[r²SCAN] ScZrZn₃ [Cmcm]: ρ × λ (worst axis) = 41.2 ×10⁻¹⁶ Ω m²
[r²SCAN] Ca₂Pd₂In [Cmmm]: ρ × λ (worst axis) = 18.8 ×10⁻¹⁶ Ω m²
[r²SCAN] Mg₄Ag₂Ga [R3̄m]: ρ × λ (worst axis) = 13.8 ×10⁻¹⁶ Ω m²
[r²SCAN] Tb5Tl3 [I4/mcm]: ρ × λ (worst axis) = 69.3 ×10⁻¹⁶ Ω m², transport spin polarization Pt = 8 %
[r²SCAN] Ag₆Au₂Zn [C2/m]: ρ × λ (worst axis) = 11.8 ×10⁻¹⁶ Ω m²
[r²SCAN] LaMg₅ [Cmmm]: ρ × λ (worst axis) = 22.7 ×10⁻¹⁶ Ω m²
[r²SCAN] Zr3Pd [Cmcm]: ρ × λ (worst axis) = 25.2 ×10⁻¹⁶ Ω m²
[r²SCAN] Ni₃RuSi₄ [Pm]: ρ × λ (worst axis) = 52.7 ×10⁻¹⁶ Ω m²
[r²SCAN] Mn₅Ru [C2/m]: ρ × λ (worst axis) = 19.1 ×10⁻¹⁶ Ω m²
[r²SCAN] Sr₄Ag₃Al [Pmm2]: ρ × λ (worst axis) = 35.7 ×10⁻¹⁶ Ω m²
[r2SCAN+rVV10] La₂IrTe [R3m]: ρ × λ (worst axis) = 23.9 ×10⁻¹⁶ Ω m²
[r²SCAN] Fe₃Co₅ [I4mm]: ρ × λ (worst axis) = 8.97 ×10⁻¹⁶ Ω m², transport spin polarization Pt = 74 %